DFT results

We ran r2SCAN with HSE06 band edges on Sn on Tb's site in Tb3CuSnS7 (space group P63) (in the growth that favours it most) and found that its formation energy (charge +1, Fermi level at VBM) is 0.35 eV, its formation energy (charge 0, Fermi level at VBM) is 1.07 eV and its formation energy (charge -1, Fermi level at VBM) is 1.85 eV.